Calculated properties

When a C atom (bonded to 3 H and Si; one of 2 alike) of intact adsorbed SiMe2(NMe2)2 on non-crystalline HfO₂ carrying 6.7 OH per nm² of surface (coverage 0.84 per nm²) is calculated with r²SCAN ΔSCF on r²SCAN+rVV10 geometries (remark: its lab check passed, but had no case like this; one small patch, and a learned potential made the glass), the C 1s XPS peak position on a binding-energy scale zeroed at the adsorbate-free surface's vacuum level and calibrated with one measured line is 288.66 eV.

When a C atom (in C4H8O; bonded to 3 H and C) of reacted butanal (inserted into a surface Si-O bond) on dehydrated a-SiO₂ (strained, exposed Si sites, 1.4 free OH nm⁻²) (coverage 0.69 per nm²) is calculated with r²SCAN ΔSCF on r²SCAN+rVV10 geometries (remark: its lab check passed, but had no case like this; one small patch, and a learned potential made the glass; the surface is metastable, as it has a lower form; other products may be lower), the C 1s XPS peak position on a binding-energy scale zeroed at the adsorbate-free surface's vacuum level and calibrated with one measured line is 290.26 eV.

We ran PBEsol ΔSCF on r²SCAN+rVV10 geometries on a C atom (bonded to 3 F and C; one of 2 alike) of intact adsorbed hexafluoroacetylacetone (enol) on Ru(0001), with a quarter layer of O in hcp hollows (2×2) (coverage 0.99 per nm²) (remark: its lab check passed, but had no case like this) and found that its C 1s XPS peak position on a Fermi-referenced binding-energy scale calibrated with one measured line is 291.05 eV.

We ran r²SCAN ΔSCF on r²SCAN+rVV10 geometries on a C atom (in C2F3O2; bonded to 3 F and C) of reacted CF3COOH (split into C2F3O2 (on Si) and H (on Si)) on bare Si(100), with buckled dimers (p(2×2)) (coverage 0.85 per nm²) (remark: other products may be lower; less sure, as electrons probably drifted into a level that the hole pulls down) and found that its C 1s XPS peak position on a binding-energy scale zeroed at the adsorbate-free surface's vacuum level and calibrated with one measured line is 296.56 eV.

We ran HSE06 ΔSCF on r²SCAN+rVV10 geometries on a C atom (in C2H5Zn; bonded to 3 H and C) of the adsorbed product of the step O-H* + ZnEt2 → O-ZnEt* + C2H6 on (0001)-oriented wurtzite-phase ZnO, surface-hydroxylated to 5.6 bridging OH groups/nm² (coverage 0.92 per nm²) (remark: its lab check passed, but had no case like this; the slab has an unscreened polarization field; the slab's own field lowers the top's lines by roughly 0.2 eV against the substrate's; the product may have lower forms) and found that its C 1s XPS peak position on a binding-energy scale zeroed at the adsorbate-free surface's vacuum level and calibrated with one measured line is 288.28 eV.

We ran PBEsol ΔSCF on r²SCAN+rVV10 geometries on a C atom (bonded to 3 H and Si; one of 5 alike) of intact adsorbed SiMe3(NHSiMe3) on uncovered (110) face of tungsten (coverage 0.88 per nm²) (remark: its lab check passed, but had no case like this; at best metastable, as a reacted form is lower; the hole is probably overscreened in this small cell; a charge-transfer final state, so the main line may lie higher) and found that its C 1s XPS peak position on a Fermi-referenced binding-energy scale calibrated with one measured line is 285.00 eV.

When a C atom (in C10H24MoN3; bonded to 3 H and N; one of 2 alike) of reacted Mo(NtBu)2(NMe2)2 (split into C10H24MoN3 (on Mo) and C2H6N (on Mo)) on uncovered (110) face of molybdenum (coverage 0.65 per nm²) is calculated with RPBE ΔSCF on r²SCAN+rVV10 geometries (remark: its lab check passed, but had no case like this; other products may be lower), the C 1s XPS peak position on a Fermi-referenced binding-energy scale calibrated with one measured line is 285.44 eV.

We ran r²SCAN ΔSCF on r²SCAN+rVV10 geometries on a C atom (in C5O5W; bonded to O and W, and to Ni of the surface) of reacted W(CO)6 (split into C5O5W (on Al and Ni) and CO (on Ni)) on clean NiAl(110) slab (coverage 1.08 per nm²) (remark: its lab check passed, but had no case like this; other products may be lower) and found that its C 1s XPS peak position on a Fermi-referenced binding-energy scale calibrated with one measured line is 285.50 eV.

We ran PBEsol ΔSCF on r²SCAN+rVV10 geometries on a C atom (in C7H9Ru; bonded to 3 H and C) of the adsorbed product of the step O-H* + Ru(EtCp)2 → O-Ru(EtCp)* + EtCpH on surface-hydroxylated (0001) α-Al₂O₃ (areal density of bridging OH = 15.3 nm⁻²) (coverage 0.73 per nm²) (remark: its lab check passed, but had no case like this; the product may have lower forms) and found that its C 1s XPS peak position on a binding-energy scale zeroed at the adsorbate-free surface's vacuum level and calibrated with one measured line is 289.20 eV.

We ran PBEsol ΔSCF on r²SCAN+rVV10 geometries on a C atom (in CO; bonded to O, and to O and Ir of the surface) of reacted dicobalt hexacarbonyl tert-butylacetylene (split into C10H10Co2O4 (on Ir), CO (on Ir and O) and CO2 (with O from the slab, with no bond to the surface)) on Ir(111), with a quarter layer of O in fcc hollows (2×2) (coverage 0.98 per nm²) (remark: its lab check passed, but had no case like this; other products may be lower) and found that its C 1s XPS peak position on a Fermi-referenced binding-energy scale calibrated with one measured line is 286.29 eV.

We ran r²SCAN ΔSCF on r²SCAN+rVV10 geometries on a C atom (bonded to H, 2 C and Pt, and to Zn of the surface) of intact adsorbed Pt(MeCp)Me3 on bare amorphous InGaZnO4 (coverage 0.86 per nm²) (remark: its lab check passed, but had no case like this; one small patch, and a learned potential made the glass) and found that its C 1s XPS peak position on a binding-energy scale zeroed at the adsorbate-free surface's vacuum level and calibrated with one measured line is 290.81 eV.

We ran PBEsol ΔSCF on r²SCAN+rVV10 geometries on a C atom (bonded to 2 C and N) of intact adsorbed aniline on clean TiN(100) slab (coverage 0.86 per nm²) (remark: its lab check passed, but had no case like this) and found that its C 1s XPS peak position on a Fermi-referenced binding-energy scale calibrated with one measured line is 286.17 eV.